Simulation summary

crystal & space group & method & result \\
\hline
triclinic C₁₀H₁₅N₅O₆PbS₂ & P1̄ & r2SCAN+rVV10 & average net Bader charge per Pb atom 1.36 e; average net Bader charge per C atom 0.67 e; average net Bader charge per O atom -1.28 e; average net Bader charge per N atom -1.28 e; average net Bader charge per H atom 0.37 e; average net Bader charge per S atom 0.27 e \\
triclinic BaI₃ & P1̄ & r2SCAN+rVV10 & average net Bader charge per Ba atom 1.51 e; average net Bader charge per I atom -0.50 e \\
tetragonal VCr₂Si & P4₂/mmc & DFT (r2SCAN) & average net Bader charge per V atom 0.68 e; average net Bader charge per Cr atom 0.21 e; average net Bader charge per Si atom -1.10 e \\
monoclinic Y₂MgRu₂ & C2/c & DFT (r2SCAN) & average net Bader charge per Y atom 1.52 e; average net Bader charge per Mg atom 1.37 e; average net Bader charge per Ru atom -2.20 e \\
monoclinic BaSr₅Ag & P2₁/m & DFT (r2SCAN) & average net Bader charge per Ba atom 0.18 e; average net Bader charge per Sr atom 0.51 e; average net Bader charge per Ag atom -2.18 e \\
Ca2Al2O5 & Fmmm & DFT (r2SCAN) & average net Bader charge per Ca atom 1.58 e; average net Bader charge per Al atom 2.57 e; average net Bader charge per O atom -1.66 e \\
monoclinic Y₂CoSn₂ & C2/m & DFT (r2SCAN) & average net Bader charge per Y atom 1.58 e; average net Bader charge per Co atom -0.84 e; average net Bader charge per Sn atom -1.16 e \\
monoclinic Cu₅Au₂Zn₂ & C2 & DFT (r2SCAN) & average net Bader charge per Cu atom 0.10 e; average net Bader charge per Au atom -0.63 e; average net Bader charge per Zn atom 0.39 e \\